Simulation summary

PbCO$_2$Cl (C2/m, #12) by SevenNet-0 (machine-learned potential) → volume per atom 17 A^3/atom
CuTlTe2 (I-42d), -0.5% biaxial strain in the (001) plane by r2SCAN → volume per atom 31 A^3/atom
RuSc$_4$Mg$_3$ (P4/mmm, #123) by PBEsol → volume per atom 21 A^3/atom
IrCaGe$_2$ (R$\bar{3}$m, #166) by MACE-MPA-0 (machine-learned potential) → volume per atom 20 A^3/atom
Ga$_4$HgP$_4$Se (R3m, #160) by LDA (remark: doubtful: it includes the strain energy of another functional's geometry) → ΔE$_f$ -0.3 eV/atom
BiSn$_6$Au$_3$Sb$_2$ (C2/m, #12) by PET-OMat-S (machine-learned potential) → incompressibility 57 GPa
ZnTe (P6$_4$22, #181), -1.6% uniaxial strain along [1-100] by HSE06 → calculated minimum direct energy gap 1.459 eV [observed: unstrained ZnTe (cubic, F-43m): band gap = 2.25 eV (300 K)]
ordered Ga$_{0.5}$Al$_{0.5}$P$_{0.5}$As$_{0.5}$ (R3m, #160), -2% uniaxial strain along [0001] by r2SCAN (remark: without LO-TO splitting) → highest Γ-point phonon frequency 445 cm⁻¹